Calculated properties

compound; method; remark; result
S₆₈Sb₂₄Ge₈ glass; r²SCAN+rVV10; a learned potential made the glass; "material density 3.467 g cm⁻³; Young's modulus E 18.479 GPa; average coordination number Z 2.470; mean bond distance 2.376 angstrom; formation energy relative to the pure elements -0.169 eV atom⁻¹"
TiO₂-ZrO₂-Nb₂O₅-SiO₂ glass (33.1 mol% ZrO₂, 14.4 mol% SiO₂ and 10.5 mol% Nb₂O₅, balance TiO₂); r²SCAN+rVV10; a learned potential made the glass; "high-frequency dielectric constant 4.65; static dielectric constant ε_0 21.5"